Computed values

GAM predicts that Zn4InPbSi2As8 (#38) (under uniaxial strain of -1% in the [010] direction) has a calculated band gap of 0.00 eV.
HSE06 hybrid DFT gives MgCdS2 (#156) a calculated band gap of 3.03 eV.
BEEF-vdW gives FeIr3 (Pm-3m) (+1.6% uniaxial strain along [001]) a calculated band gap of 0.00 eV.
v2-sregTM gives Ta2TiSiC4 (#156) (ordered P3m1 structure with 30% unlike-atom pairs) a calculated band gap of 0.00 eV.
HSE06 hybrid DFT predicts that ScIn3N4 (#215) has a calculated band gap of 2.09 eV.
DFT (PBEsol) gives ZrNb2MoGe4 (#166) a calculated band gap of 0.00 eV.
HSE06 hybrid DFT gives LiAcFeH6 (P3m1) a calculated band gap of 2.82 eV.
DFT (PBEsol) predicts that orthorhombic CsPbBr3 (Pnma) (-1.5% biaxial strain in the (010) plane, other dimensions held) has a calculated band gap of 2.67 eV.